Calculated properties

At the optB88-vdW//r2SCAN+rVV10 level, the reaction Ru(tmm)(CO)3 → Ru(tmm)(CO)2* + CO* (Ru(tmm)(CO)3 = tricarbonyl(trimethylenemethane)ruthenium) at a full inhibitor layer of diethyl disulfide (bound by Et2S2 → 2 C2H5S*; 2.5 per nm²) on bare Ru(0001) surface (slab cell with a surface area of 1.57 nm²) (remark: not checked against measurements; from a constrained structure, not a true saddle; the inhibitors move aside, over an unknown barrier; the top may be a constrained point on the way into the layer) shows a TS energy relative to separated reactants of 0.52 eV and a TS energy on the inhibited surface relative to that on the uninhibited surface, each at its best site of 3.67 eV. According to rev-vdW-DF2//r2SCAN+rVV10, the reaction Mo(NMe2)4 → C8H23MoN4* + H* (by C-H scission; Mo(NMe2)4 = tetrakis(dimethylamido)molybdenum) at a full inhibitor layer of butanethiol (bound by BuSH → C4H9S* + ½ H2; 6.1 per nm²), less one molecule per cell, on bare W(110) surface (slab cell with a surface area of 1.48 nm²) (remark: not checked against measurements; from a constrained structure, not a true saddle; the reference layer relaxed to a lower form) has a TS energy relative to separated reactants of 3.96 eV, an E_a from the adsorbed state of 4.47 eV and a TS energy on the inhibited surface relative to that on the uninhibited surface, each at its best site of 7.79 eV.